Simulation summary

Compound, Case, Functional, Remark, Result
CsCl-type RhAl(110) / CsCl-type IrAl(110) junction, "bottom-to-top order, ≤0.3% strain, close-packed directions aligned", r2SCAN meta-GGA, an idealized interface, "net charge per unit area of the bottom RhAl from Bader analysis 1.4 e/nm²; Bader net charge per unit area, upper IrAl -1.4 e/nm²"
the CsCl-type RhAl(110) / 7 atomic planes of N-terminated rock-salt TiN(111) / CsCl-type RhAl(110) junction, "listed from the bottom up, matched at 6:10:6 surface cells, strained by up to 1.7%, each crystal's close-packed rows turned from the last one's by 19° then 19°", r2SCAN meta-GGA, an idealized interface, "net charge per unit area of the bottom RhAl from Bader analysis 8.1 e/nm²; Bader charge per area on the TiN (positive = electron deficit) -16.2 e/nm²; Bader net charge per unit area, upper RhAl 8.1 e/nm²"